Calculated properties

Compound  Space group  Theory  d(log moment)/d(log volume)  Bulk modulus B [GPa]
Ti$_{6}$Sn$_{2}$N  Fm-3m  r2SCAN  4.72  137